According to PBEsol, Zn at the Σ9 (114)[1-10] symmetric tilt boundary in face-centred cubic Ir (GB solute coverage = 0.8 atoms nm⁻²) (remark: the same calculation in r2SCAN missed its lab check; a lower structure may exist) has a most negative segregation energy among the sites, from the most stable site in bulk Ir (negative = attractive) of -0.53 eV.
According to RPBE, P diffusion along the coincidence interface of Ir(111) with Si-terminated 3C-SiC(111) (matched at 4:3 surface cells, rotated by 30°, SiC strained by 1.9% and 1.9%) (remark: the same calculation in r2SCAN missed its lab check; an idealized interface) has an E_segr vs the solute in its ground-state site in bulk Ir (<0 = bound) of -1.28 eV.
At the RPBE level, Ag migration along the Ti-terminated Ir(111)/TiN(111) coincidence interface (commensurate 16:13 interface supercell, rotated 13.9°, TiN strained 0.8%/0.8%) (remark: the same calculation in r2SCAN missed its lab check; an idealized interface; metastable, as the host can rebuild around the defect) shows an E_segr vs the solute in its ground-state site in bulk Ir (<0 = bound) of -0.38 eV.